{"formula": "As1 Cd1 P1 Si1", "sg": "I2_12_12_1, No. 24", "xc": "r²SCAN", "axial strain ε_a (%) at a volume strain of 1%": 0.32, "Δb/b (%) per 1% ΔV/V": 0.30, "% change in c per 1% change in cell volume": 0.38}
{"formula": "Al4 Mn1 Se8 Zn1", "sg": "C2, No. 5", "case": "at 600 K", "xc": "r²SCAN", "frequency ω at which the normalized cumulative κ_L reaches 50% [cm⁻¹]": 39, "frequency ω at which the normalized cumulative κ_L reaches 90% [cm⁻¹]": 82}